hexagonal Be2ScC2 (P6_3/mmc)
functional: DFT-r2SCAN
density: 3.17 g/cm³
cohesive energy: 5.65 eV/atom
states at Fermi level: 0.426 per eV per atom